Crystal	Space group	Case	Functional	Remark	Result
aluminium fluoride (AlF3)	-	F knock-on, 176-atom α-AlF3 supercell at 0 K, 2-fold Al-coordinated recoil atom, direction ≈ [-1010] + 3°, 78° to the nearest bond, b = 0.2 Å for the F atom 3.4 Å ahead, one trajectory, T_recoil = 20.6 eV	r²SCAN molecular dynamics	-	kinetic energy of the primary knock-on atom at 3.11 fs 19.82 eV; kinetic energy of the primary knock-on atom at 4.67 fs 19.01 eV; kinetic energy of the primary knock-on atom at 6.25 fs 17.98 eV; kinetic energy of the primary knock-on atom at 9.51 fs 15.49 eV; kinetic energy of the primary knock-on atom at 13.91 fs 11.04 eV; kinetic energy of the primary knock-on atom at 20.28 fs 1.69 eV
α-cristobalite SiO2(101) with 4.9 single silanols per nm²	-	band of the O-H stretch of hydrogen-bonded OH bonded to Si (the higher in wavenumber of 2 such; one mode per cell) at the reacting site before the step Ge-O-H* + Hf(NMe2)4 → Ge-O-Hf(NMe2)3* + HNMe2 (earlier: GeCl4 binds at O-H and loses Cl as HCl, then H2O replaces the grafted group's Cl with OH, releasing HCl (three times)), 1.6 nm² cell	r²SCAN+rVV10	such values missed their lab check in r2SCAN+rVV10; rough for a hydrogen-bonded group	anharmonic vibrational frequency in the Morse approximation 3408 cm-1
a free-standing (-111) film of 6 cation layers cut from monoclinic (P21/c) HfO2	-	with 2 H2O taken up on each face, doped with 2 La for Hf and 1 O vacancy per 44 Å² cell, dopants in the second cation layer	r²SCAN+rVV10	not checked against measurements	mean effective co-ordination number of lanthanum 6.95; average nearest-neighbor bond length of La 2.394 Å; mean La Bader charge 2.12 e; nearest-neighbor La–La distance 3.65 Å; d_min(La–V_O) 3.45 Å; mean bond-vector change far from the dopant atoms 0.04 Å
an adlayer of MeCp on Rh(100)	-	1.16 nm² cell	RPBE//rev-vdW-DF2	not checked against measurements	average formation energy per adsorbate at a coverage of 0.9 nm⁻², relative to gas-phase CH4 and H2 5.91 eV; average formation energy per adsorbate at a coverage of 1.7 nm⁻², relative to gas-phase CH4 and H2 6.01 eV; average formation energy per adsorbate at a coverage of 2.6 nm⁻², relative to gas-phase CH4 and H2 6.42 eV; average formation energy per adsorbate at a coverage of 3.4 nm⁻², relative to gas-phase CH4 and H2 6.93 eV
a Si dangling bond (backed by two N and one O) with As in place of the Si near the interface of Si4O5N2 on Si(001)	-	4.1 Å into the amorphous Si4O5N2 from interface 1	r2SCAN	one site in one model; not checked against measurements	passivation reaction energy (negative if exothermic) exchanging atoms with grey As and Si (Fermi level at mid-gap of Si) 2.56 eV
beta-Ga2O3	C2/m	S on O's site next to Zn on Ga's site, charge 0, spin 1/2, on the Ga site with 4 O at a mean 1.84 Å and the O site with 3 Ga at a mean 1.91 Å, about Cs symmetry, nucleus: Zn with 3 O at 1.87 to 1.89 Å and 1 S at 2.31 Å, part of the defect, 2.31 Å from the atom with the most spin	r²SCAN on HSE06 geometries	this charge is never the stable one	⁶⁷Zn quadrupolar coupling constant C_Q 42.9 MHz; Voronoi atomic spin population ρ 0.027 electrons
Sn at the grain boundary of a Σ13 (431)[-111] symmetric tilt bicrystal of bcc Mo	-	substitutional at Mo site, 3.95 solute atoms/nm²	LAK + Landauer transport	the same calculation in r2SCAN missed its lab check on pure metals' clean boundaries; may not be converged	added area-specific resistance vs. the undoped boundary 0.251 fΩ m²; resistance-area product 1.11 fΩ m²; average probability of electron reflection 55.9 %; Landauer conductance per unit area 0.5017 ×10¹⁵ S/m²
fcc Ir Σ7 (321)[-111] symmetrical tilt boundary containing Ta	-	one solute per 0.83 nm² of GB, occupying the Ir site that is most compressed	r2SCAN	this method missed its lab check	segregation energy from substitutional solution in bulk iridium (negative when the solute is bound) 0.10 eV
titanium disilicide (TiSi2)	Fddd	unsupported (111) film with a thickness of 1.24 nm, made, a the shortest and c the longest lattice parameter, 20-atomic-layer film, Si-terminated top and bottom by a cut 0.28 Å above the next Si layer, N coverage of 4.4 atoms/nm² as an ordered layer on the top face	PBEsol on rescaled r²SCAN geometries	-	electronic density of states D(E_F) per atom of the conducting material 0.447 states/(eV atom)
elementary step SiClOC(CH3)(CHC(CH3)(O))* → SiOC(CH3)(CHC(CH3)(O))* + Cl* over the Co/Si-terminated CoSi2(110) slab	-	-	harmonic transition-state theory on rev-vdW-DF2	this method missed its lab check on barriers	log₁₀ of the forward rate constant k_f (s⁻¹) at 200 °C 4.8; log₁₀ of the forward rate constant k_f (s⁻¹) at 300 °C 6.2; log₁₀ of the forward rate constant k_f (s⁻¹) at 400 °C 7.2; log₁₀(k_−1/s⁻¹), reverse step, per site with θ = 1 for each reacting adsorbate, T = 300 °C 9.6
reaction Ni(CH2CHCH2)(Cp)* → Ni(CH2CHCH2)* + (Cp)* on Ni-terminated δ-Ni2Si(100) (axes b < a < c) precovered with 22.9 Ni per nm²	-	simulation cell of 1.05 nm² in the surface plane	harmonic transition-state theory on RPBE//rev-vdW-DF2	the program warned about an electronic state; may be too fast, as any rise to the separated fragments isn't counted	log10 of the reactive sticking probability at 300 °C 0.0
hexagonal lanthana	-	carbon-on-oxygen substitution, spin-polarized, total moment 2 μB at charge state +2 and 1 μB at charge state +1	r2SCAN	one charge is never the lowest (negative U); such values missed their lab check	lattice relaxation energy in charge state +2, starting from the relaxed structure of charge state +1 0.96 eV; dimensionless Huang–Rhys coupling constant S for the defect relaxing in charge state +2 from its charge +1 geometry 31; ħω_eff, charge state q = +2, along the +2/+1 configuration coordinate 25 meV; lattice relaxation energy in charge state +1, starting from the relaxed structure of charge state +2 0.96 eV; dimensionless Huang–Rhys coupling constant S for the defect relaxing in charge state +1 from its charge +2 geometry 32; ħω_eff, charge state q = +1, along the +2/+1 configuration coordinate 24 meV
trimolybdenum silicide (Mo3Si)	Pm-3n	iridium diffusion via vacancies, substituting for Mo, as a complex with a vacant Mo site	optB86b-vdW on r²SCAN geometries	the same calculation in r2SCAN missed its lab check; an upper bound	activation energy of diffusion at a fixed vacancy concentration 1.99 eV
wurtzite zinc(II) oxide	-	silver-aluminum pair (Ag_Zn–Al_Zn), charge +1, C1 symmetry, local vibrational mode: the highest of 8, mainly a stretch of O-Al	RPBE at r²SCAN's lattice	its lab check passed, but had no case like this	ω_harm 747 cm-1
gas-phase oxygen transfer Ir(EtCp)(CO) + N2O → IrO(EtCp)(CO) + N2	-	-	transition-state theory with Eckart tunneling on PBE0-D3(BJ)//ωB97X-D3(BJ)	the same calculation in ωB97M-V missed its lab check on rates; needs a change of spin, so may be far slower; another path, which needs no crossing of spins, may set the rate; overstated, as the saddle lies below the reactants; strong spin-orbit coupling is left out; a far lower saddle may exist	log10 k_HPL (singlet pathway, T = 100 °C, k in cm³/molecule/s) -13.3; log10 k_HPL (singlet pathway, T = 200 °C, k in cm³/molecule/s) -13.7; log10 k_HPL (singlet pathway, T = 300 °C, k in cm³/molecule/s) -13.9; log10 k_HPL (singlet pathway, T = 400 °C, k in cm³/molecule/s) -14.0
pre-reactive complex for the protonolysis reaction BCl3 + (CH3)3CNH2 → BCl2NHC(CH3)3 + HCl in the gas phase	-	multiplicity = 1	PW6B95-D3(BJ)//ωB97X-D3(BJ)	not checked against measurements	relative enthalpy ΔH at 298 K (isolated reactants taken as zero) -105.2 kJ mol⁻¹
bare Cu(111)	-	surface Cu atom (bonded to H and 9 Cu, and to Si of the adsorbate; 0.2 Å above the adsorbate-free surface's top heavy atom) beside the adsorbed product of the step SiH2* → SiH* + H* (earlier: SiH4 dissociates at its bond to H, then the fragment gives H to the face), coverage 1.14 per nm²	r²SCAN ΔSCF on r²SCAN+rVV10 geometries	its lab check passed, but had no case like this; the product may have lower forms	E_B(Cu 2p3/2) (E_F = 0, calibrated to one experimental line) 932.71 eV; Cu 2p3/2 chemical shift referenced to the substrate's own Cu 2p3/2 line -0.10 eV; ΔBE_initial(Cu 2p3/2) vs. substrate peak -0.08 eV; ΔBE_final(Cu 2p3/2) vs. substrate peak -0.02 eV
a-GaZnO (Ga:Zn = 1:1)	-	Ga atom (bonded to 4 O; 2.50 Å from the defect) at interstitial H (charge -1; as a hydroxyl; nearest metals Zn at 2.5 Å, Ga at 2.5 Å, Zn at 2.5 Å, Ga at 2.6 Å and Ga at 3.0 Å)	LAK on r²SCAN geometries	such values missed their lab check; a learned potential made the glass; metals trap two of the electrons; includes a lasting rearrangement of the glass	gallium-71 quadrupolar coupling C_Q 17.4 MHz
hydroxylated MgO(111), with 13.1 bridging OH per nm²	-	reaction O-H* + Ti(NMe2)4 → O-Ti(NMe2)3* + HNMe2 (first ligand exchange), 0.91 nm² cell	HSE06-D3(BJ)//r²SCAN+rVV10	crowded by its periodic images	theoretical transition-state bandgap of the thin slab with surface states included 2.94 eV
Ru(0001), with a quarter layer of O in hcp hollows (2×2)	-	C atom (bonded to 3 H and N; C-N 1.46 Å) of intact adsorbed Hf(NEtMe)4, coverage 0.57 per nm²	r²SCAN ΔSCF on r²SCAN+rVV10 geometries	not checked against measurements	initial-state part of the C 1s shift (relative to C bonded to 3 H and N in gaseous Hf(NEtMe)4, a mean over 4 such atoms, after adding the adsorbate-free surface's work function) 1.92 eV
GaN with SiO2 films on its polar faces	-	interstitial H (charge +1; 3.4 Å into the amorphous SiO2 from the interface at the N face (000-1) of GaN; nearest its centre are H at 0.0 Å, O at 1.0 Å and Si at 2.3 Å) in a stack	PBEsol on HSE06 geometries	atoms' shifts narrowly missed their lab check; one small model of the interface	defect-induced O 1s BE shift in the initial-state approximation (one atom, 1.0 Å from the defect center) 3.13 eV; defect-induced Si 2p BE shift in the initial-state approximation (one atom, 2.3 Å from the defect center) 1.57 eV; defect-induced Ga 2p BE shift in the initial-state approximation (one atom, 2.4 Å from the defect center) 1.35 eV; average initial-state O 1s BE shift due to the defect for 2 atoms 2.5 Å from its center 0.75 eV; defect-induced O 1s BE shift in the initial-state approximation (one atom, 2.6 Å from the defect center) 0.64 eV; defect-induced O 1s BE shift in the initial-state approximation (one atom, 2.8 Å from the defect center) 0.89 eV
SiH3-H Si-H oxidation by H2O2 with HCl, aqueous	-	+3 explicit H2O, [preassociated etchant] = 1 M, one-step oxidation	ωB97M-V/SMD//B3LYP-D4	this method missed its lab check	E_elec(RC) rel. to isolated reactants -10.1 kJ mol⁻¹; electronic energy of the transition state relative to the separated reactants (Si-O forms, H-O forms, Si-H breaks, O-O breaks and H transfer) 105.4 kJ/mol; ΔE_elec of the product complex vs. separated reactants -461.7 kJ mol⁻¹
gaseous Ru(allyl)I(CO)3	-	name: (allyl)tricarbonyliodoruthenium	binary-encounter-Bethe (BEB) theory on G0W0 levels//ωB97X-D3(BJ)	not checked against measurements	electron-impact total ionization cross section (TICS) at 10 eV 0.930 Å²; electron-impact total ionization cross section (TICS) at 12 eV 2.97 Å²; electron-impact total ionization cross section (TICS) at 15 eV 6.10 Å²; electron-impact total ionization cross section (TICS) at 20 eV 11.7 Å²; electron-impact total ionization cross section (TICS) at 30 eV 20.2 Å²; electron-impact total ionization cross section (TICS) at 50 eV 26.8 Å²
substitutional antimony on an nickel site in a-Ni50Zr50	-	average over sites	RPBE on r²SCAN geometries	the same calculation in r2SCAN missed its lab check; a learned potential made the glass; only 1 site gave a value; sites were chosen for an easy hop of the host's atom	vacancy-hop activation energy relative to Ni self-diffusion (migration barrier difference minus binding energy) 0.03 eV